Compound	System	Method	Remark	Activation energy of the vacancy hop relative to that of Ni itself (difference in barriers minus vacancy binding) [eV]
amorphous Ni50Ta50 with one Ni atom replaced by Ga	average over sites	RPBE on r2SCAN geometries	the same calculation in r2SCAN missed its lab check; a learned potential made the glass; only 2 sites gave a value; sites were chosen for an easy hop of the host's atom	-0.04